First-principles data

pristine RuAl (110) facet, Cl atom (bonded to Al and 2 Ru of the surface) of reacted SiH2Cl2 (split into ClSi (on Ru), 2 × H (on Ru) and Cl (on Al and Ru)), coverage 1.00 per nm² by RPBE ΔSCF on r2SCAN+rVV10 geometries (remark: its lab check passed, but had no case like this; other products may be lower) => Cl 2p3/2 core-level binding energy relative to E_F (calibrated against one experimental peak) 198.90 eV